First-principles data

DFT-HSE06 gives Cs2Ag2PbF6 (space group C2/m) a computed least direct gap of 4.42 eV, a computed band gap with spin-orbit coupling of 4.16 eV and a computed least direct gap with spin-orbit coupling of 4.30 eV.
DFT-r2SCAN predicts that FeCoRh2 (space group P4/mmm) has a nearest neighbours (Co–Rh) of 2.58 Å and a nearest neighbours (Fe–Rh) of 2.58 Å.
r2SCAN+rVV10 predicts that C24H18Cl2N4O2 (space group P-1) has a field gradient Vzz (O) of -12.8 ×10²¹ V/m², a field gradient's asymmetry (O) of 0.82, a quadrupole coupling size (O) of 7.90 MHz, a highest NQR line (O) of 2.15 MHz, a field gradient Vzz (Cl) of -2.02 ×10²¹ V/m² and a field gradient's asymmetry (Cl) of 0.39.
DFT-r2SCAN gives Ti4Rh5Zn (space group P4/mmm) a states at the Fermi level per eV per atom of its element (Ti 3d) of 1.08, a states at the Fermi level per eV per atom of its element (Rh 4d) of 0.60 and a states at the Fermi level per eV per atom of its element (Zn 3d) of 0.005.
r2SCAN+rVV10 predicts that Tl3SbBr6 (space group P2_1/c) has an energy above hull of 19 meV/atom, a cohesive energy of 2.71 eV/atom, a density of 5.89 g/cm³ and a formation energy with spin-orbit coupling of -0.781 eV/atom.
DFT-r2SCAN predicts that the 237Np Mössbauer spectrum of Li3AgNp2S6 (space group C2/m) has an isomer shift against NpAl2 (Np) of -2 mm/s.
DFT-r2SCAN predicts that InGa2Ge (space group R-3m) has an absorption of a small sphere in water (400 to 700 nm) of 5.1 μm²/μm³ and an absorption of a small sphere in water (700 to 1350 nm) of 1.8 μm²/μm³.
r2SCAN+rVV10 gives NaInHfCl6 (space group P-31c) a quadrupole coupling size (In) of 2.07 MHz, a highest NQR line (In) of 0.345 MHz, a field gradient Vzz (Hf) of -1.02 ×10²¹ V/m², a field gradient's asymmetry (Hf) of 0.00, a quadrupole coupling size (Hf) of 82.8 MHz and a highest NQR line (Hf) of 17.7 MHz.
DFT-r2SCAN gives SrO2 (space group P42/mnm) a mean Bader charge (Sr) of 1.64 e and a mean Bader charge (O) of -0.82 e.
r2SCAN+rVV10 predicts that C14H11ClN2O (space group P-1) has an electron density of states mass of 8.7 m_e, an effective density of conduction states at 300 K of 6.4e+20 per cm³, a distance to the next conduction band of 0.08 eV, a hole mass of 13 m_e, a hole density of states mass of 11 m_e and an effective density of valence states at 300 K of 8.9e+20 per cm³.
r2SCAN+rVV10 gives ZnIn2TeSe3 (space group P1) a mean electron mass of 0.15 electron masses.
DFT-r2SCAN predicts that Mg3Ir3CuGa2 (space group P-62m) has a resistivity times mean free path along worst axis of 15.6 ×10⁻¹⁶ Ω m².